First-principles data

DFT (r2SCAN) run on GaN (space group P6_3mc) doped with 9.2×10²⁰ cm⁻³ of Cd replacing 2.08% of the Ga atoms, periodically doped with neutral impurities, r2SCAN cell parameters from before doping, excluding SOC (remark: not checked against measurements; the mass is rough, as the band is strongly mixed) finished: v_doped/v_undoped (band velocity at the Fermi surface, supercell folding corrected) = 0.76
rev-vdW-DF2//r²SCAN+rVV10 run on Hf(NEtMe)4 adsorbed on amorphous SiO2 with 2.1 OSiMe3 and 2.1 OH per nm², coverage 0.69 per nm², intact (remark: not checked against measurements; one small patch, and a learned potential made the glass; the surface is metastable, as it has a lower form) finished: adsorbate binding energy E_b (more negative = stronger binding) = -0.82 eV
r²SCAN+rVV10//rev-vdW-DF2 run on the reaction CH* → C* + H* on Si-terminated TiSi(210) (axes b < c < a) (remark: the same calculation in rev-vdW-DF2 missed its lab check) finished: activation energy (E_a) relative to the adsorbed reactant state = 1.58 eV
DLPNO-CCSD(T)/CBS//B3LYP-D4 plus ωB97M-V/SMD solvation run on aqueous-phase reaction between HF and SiF₃(OS(O)₂(OH)) producing SiF₄ and H₂SO₄, undissociated species, c = 1 mol/L, pure H2O as implicit solvent only (remark: checked against only a few measurements; the continuum hydrates HF too weakly) finished: Gibbs free energy change for the reaction at 25 °C = -62.6 kJ/mol